Calculated properties

r²SCAN predicts that Zr₄BSe₃ (space group P-3m1) has a theoretical density of 6.72 g/cm^3, an atomization energy per atom of 5.84 eV atom⁻¹ and a DOS at E_F of 0.55 per eV per atom.

r2SCAN+rVV10 predicts that NaSbTe₂ (space group Cc) has a theoretical density of 5.11 g/cm^3 and an atomization energy per atom of 2.74 eV atom⁻¹. In the lab, NaSbTe2 (cubic, Fm-3m) shows a density of 5.24 g/cm³ (calculated from lattice parameters; quenched, metastable).

r2SCAN+rVV10 predicts that Ti₂Ga (space group P6₃/mmc) has a theoretical density of 5.78 g/cm^3, a signed distance to the hull of all other phases (positive above) of 0 meV per atom, an atomization energy per atom of 4.75 eV atom⁻¹ and a DOS at E_F of 0.99 per eV per atom.

r²SCAN predicts that Cd2Ge3O8 (space group C2/m) has a theoretical density of 6.41 g/cm^3, a signed distance to the hull of all other phases (positive above) of -4 meV per atom and an atomization energy per atom of 4.50 eV atom⁻¹.

GGA-PBEsol predicts that C54 NbSi₂ (space group Fddd) has a theoretical density of 5.72 g/cm^3 and a DOS at E_F of 0.33 per eV per atom. In experiments on NbSi2 (C40, P6222), the density is 5.72 g/cm³ (X-ray density).

r²SCAN gives NiCuBe₂ (space group Fm-3m) a theoretical density of 6.38 g/cm^3, a signed distance to the hull of all other phases (positive above) of 25 meV per atom, an atomization energy per atom of 4.30 eV atom⁻¹ and a DOS at E_F of 0.36 per eV per atom.

r2SCAN+rVV10 gives PbNiF₈ (space group R-3) a theoretical density of 6.10 g/cm^3, a signed distance to the hull of all other phases (positive above) of 49 meV per atom and an atomization energy per atom of 3.32 eV atom⁻¹.

r²SCAN gives PbLaO₂Cl (space group C2/m) a theoretical density of 6.47 g/cm^3 and an atomization energy per atom of 5.32 eV atom⁻¹.

r2SCAN+rVV10 predicts that Li₂TiTeO₆ (space group R3) has a theoretical density of 4.86 g/cm^3, a signed distance to the hull of all other phases (positive above) of -15 meV per atom and an atomization energy per atom of 5.01 eV atom⁻¹.

r2SCAN+rVV10 gives alpha-Na₃AlF₆ a theoretical density of 3.08 g/cm^3, a signed distance to the hull of all other phases (positive above) of -34 meV per atom and an atomization energy per atom of 4.68 eV atom⁻¹. In experiments on it, the density is 3 g/cm³ (cryolite).

r2SCAN+rVV10 gives AuCrTeSe (space group R3m) a theoretical density of 7.63 g/cm^3, a signed distance to the hull of all other phases (positive above) of 104 meV per atom and an atomization energy per atom of 3.55 eV atom⁻¹.

r²SCAN predicts that TlHCl₂ (space group I4/mcm) has a theoretical density of 4.65 g/cm^3, a signed distance to the hull of all other phases (positive above) of -12 meV per atom and an atomization energy per atom of 2.65 eV atom⁻¹.